First-principles data

## AgPdRb<sub>2</sub>F<sub>6</sub> (#139)
PBEsol+DMFT results
largest lasting moment of a d shell in the paramagnet: 1.178 μB
largest instantaneous moment of a d shell: 1.565 μB